| compound | case | method | remark | ⁷¹Ga C_Q [MHz] |
|---|---|---|---|---|
| amorphous InGaZnO4 (cooled at 3 K/ps) | Ga atom (bonded to 4 O; 3.41 Å from the defect) at an O vacancy holding one H (charge -1; as H on metal; the missing O was bonded to 2 In and 1 Ga; nearest metals Ga at 1.5 Å, In at 1.8 Å, In at 2.3 Å, Zn at 3.1 Å and Zn at 3.2 Å) | HSE06 on r2SCAN geometries | such values missed their lab check; a learned potential made the glass; it may ionize in a larger cell; metals trap two of the electrons, and in HSE06 such forms are almost never as stable as charge +1 | -17.5 |